Computed values

Formula & Case & Method & Hf–O(carboxyl) distance [Å] & Shortest Hf–O(hydroxide) distance [Å] & Longest Hf–OH bond length [Å] & Shortest Hf–O(aqua) bond length [Å] & Maximum Hf–O distance to coordinated water [Å] \\
\hline
aqueous [Hf(C7H5O2)(OH)3(H2O)2] & distorted pentagonal bipyramidal, singlet, ligand bound by 2 carboxyl O; ligand, in any protonation state: benzoate & B3LYP-D4/C-PCM with no outer waters & 2.326 & 2.012 & 2.050 & 2.312 & 2.355 \\